Simulation summary

r2SCAN meta-GGA gives HfNiSb [F-43m] an E$_{form}$ of -0.57 eV atom⁻¹. r2SCAN shifted to the HSE06 gap with spin–orbit coupling predicts that Hg$_{2}$SiTe$_{4}$ [I-42m] has a calculated absorption threshold measured from the band-gap energy of 0.14 eV, a direct optical absorption onset E$_{onset}$ at 10 μm⁻¹ of 2.10 eV, an α$_{dir}$(589 nm) of 10 per μm and an ideal solar cell efficiency for a 0.5 μm thick absorber with direct absorption only of 29.5 %. r2SCAN with spin–orbit coupling predicts that C5H4ClGeNOS [P21/c] has a valence-band spin-splitting energy of 0.00 meV, a coefficient α of the SOC-induced valence-band spin splitting of 0.00 eV Å, a magnitude of the conduction-band spin splitting of 0.00 meV and a spin-splitting parameter α of the conduction band of 0.00 eV Å. r2SCAN meta-GGA gives Cr$_{2}$NiPt$_{6}$ [Fmmm] a total magnetic moment per atom of 0.00 Bohr magnetons per atom.